{"formula": "H₃O⁺-assisted hydrolysis of Ti(OH)₃–OTi(OH)₃ (a cluster mimicking TiO₂) at the Ti–O bond in water", "case": "3 further explicit waters, etchant at 1 mol/L, hydrolysis", "xc": "ωB97M-V/SMD//B3LYP-D4", "remark": "this method missed its lab check; includes the metal's uptake of water; the metal may hold too few waters; forms with a further bridge, which can be much lower, were left out", "electronic energy of the reactant complex relative to the separated reactants [kJ/mol]": -102.1, "electronic energy of the transition state relative to the separated reactants (Ti-O breaks) [kJ/mol]": -66.0, "electronic energy of the product complex relative to the separated reactants [kJ/mol]": -75.1}